* adsorbate-free Ir(111), surface Ir atom (bonded to 9 Ir, and to Cl and Si of the adsorbate; 0.1 Å above the adsorbate-free surface's top heavy atom) beside intact adsorbed SiCl2, coverage = 0.98/nm2: r2SCAN ΔSCF on r2SCAN+rVV10 geometries (remark: its lab check passed, but had no case like this; at best metastable, as a reacted form is lower) Ir 4f7/2 binding energy (referenced to the Fermi level, calibrated to one measured line) 60.51 eV, E_B(Ir 4f7/2) − E_B(substrate Ir 4f7/2) -0.30 eV, initial-state contribution to the substrate-referenced iridium 4f7/2 binding-energy shift -0.30 eV, core-hole screening contribution to the Ir 4f7/2 BE shift relative to the substrate signal 0.00 eV